Computed values

Q: What does SevenNet-l3i5 (machine-learned potential) give for hexagonal LaNi3Si2 (P6_3/mmc)?
A: The elastic constant C11 is 167.6 GPa, the elastic constant C12 is 173.9 GPa, the elastic constant C13 is 83.88 GPa, the elastic constant C33 is 157.9 GPa and the elastic constant C44 is 30.40 GPa.

Q: What does PET-MAD-S 1.6 (machine-learned potential) give for rhombohedral Fr3K2AgSb2 (R-3m)?
A: The elastic constant C11 is 32.87 GPa, the elastic constant C12 is 14.74 GPa, the elastic constant C13 is 8.65 GPa, the elastic constant C33 is 37.72 GPa and the elastic constant C44 is 0.55 GPa.

Task: estimate the DFT-PBEsol result for hexagonal Lu6IrTe2 (P-62m) (remark: doubtful: the cell is unstable against strain in DFT).
Answer: elastic constant C11 29.55 GPa, elastic constant C12 145.0 GPa, elastic constant C13 49.92 GPa, elastic constant C33 112.9 GPa and elastic constant C44 56.52 GPa

Task: estimate the PET-OMat-S (machine-learned potential) result for rhombohedral Mg2Au4CuSn (R-3m).
Answer: elastic constant C11 137.7 GPa, elastic constant C12 76.37 GPa, elastic constant C13 64.11 GPa, elastic constant C33 103.4 GPa and elastic constant C44 12.44 GPa

Task: estimate the MACE-MPA-0 (machine-learned potential) result for trigonal LaAuZnAs2 (P3m1) (remark: doubtful: the cell is unstable against strain in DFT).
Answer: elastic constant C11 106.3 GPa, elastic constant C12 31.06 GPa, elastic constant C13 18.00 GPa, elastic constant C33 71.66 GPa and elastic constant C44 -17.09 GPa

Q: What does PET-OMat-S (machine-learned potential) give for CaGa3Al (I4mm)?
A: The elastic constant C11 is 65.27 GPa, the elastic constant C12 is 44.86 GPa, the elastic constant C13 is 32.71 GPa, the elastic constant C33 is 105.4 GPa and the elastic constant C44 is -12.99 GPa.

Task: estimate the MACE-MPA-0 (machine-learned potential) result for rhombohedral AgCu3Ni2Sn2 (R-3m).
Answer: elastic constant C11 188.6 GPa, elastic constant C12 91.07 GPa, elastic constant C13 71.00 GPa, elastic constant C33 197.9 GPa and elastic constant C44 16.42 GPa

Q: What does PET-OMat-S (machine-learned potential) give for delta-TiCu (remark: doubtful: it relaxed to a cell whose proportions differ from the given one's by over 8%)?
A: The elastic constant C11 is 116.4 GPa, the elastic constant C12 is 120.4 GPa, the elastic constant C13 is 109.6 GPa, the elastic constant C33 is 164.5 GPa and the elastic constant C44 is 68.11 GPa.

Task: estimate the MEAM (force field) result for tetragonal Fe2Al (I4/mmm).
Answer: elastic constant C11 159.7 GPa, elastic constant C12 178.8 GPa, elastic constant C13 88.02 GPa, elastic constant C33 236.1 GPa and elastic constant C44 75.32 GPa

Q: What does DFT (r2SCAN) give for cubic Hf7Ta (Im-3m) (remark: doubtful: the cell is unstable against strain in DFT)?
A: The elastic constant C11 is 86.88 GPa, the elastic constant C12 is 122.8 GPa and the elastic constant C44 is 54.77 GPa.

Task: estimate the MACE-MPA-0+D3(BJ) (machine-learned potential) result for AlO (I4/mmm).
Answer: elastic constant C11 166.2 GPa, elastic constant C12 195.7 GPa, elastic constant C13 53.56 GPa, elastic constant C33 178.8 GPa and elastic constant C44 59.13 GPa

Task: estimate the DFT (r2SCAN) result for AgBSe2 (I-42d) (remark: doubtful: the cell is unstable against strain in DFT).
Answer: elastic constant C11 123.7 GPa, elastic constant C12 67.40 GPa, elastic constant C13 67.61 GPa, elastic constant C33 86.18 GPa and elastic constant C44 -4.75 GPa